Calculated properties

trigonal Sn<sub>4</sub>S<sub>5</sub>Se<sub>3</sub> [P3m1], 2D form, 2-layer stack; LDA (remark: doubtful); ionization potential 6.24 eV